Calculated properties

Formula  Symmetry  System  Theory  Remark  Calculated maximum gap around the Fermi energy [eV]  Calculated E_gap (HOMO-LUMO) [eV]  measured
Zr3N4  R-3m  neutral Zr vacancy (6-fold site), 28-atom cell  BEEF-vdW  doubtful: the moment doesn't fit the electron count, so bands are partly filled on this k-mesh  0.443  0.000  undoped Zr3N4 (phase not stated): band gap = 2.2 eV (approximate value)
BaAgCrTe3  P21/m, no. 11  Rb on the Ba site (Rb_Ba), on 1 of 4 sublattice sites  DFT (r2SCAN)  doubtful: the moment doesn't fit the electron count, so bands are partly filled on this k-mesh  0.213  0.000  -